{"formula": "Mo8 Ta1", "sg": "I4/mmm, No. 139", "case": "[001], [100] shear strain component = +2.25%", "xc": "DFT-PBEsol", "remark": "without LO-TO splitting", "top optical phonon [cm-1]": 275}
{"formula": "YSc2InN", "sg": "P4/mmm", "xc": "DFT-HSE06", "remark": "without LO-TO splitting", "top optical phonon [cm-1]": 476}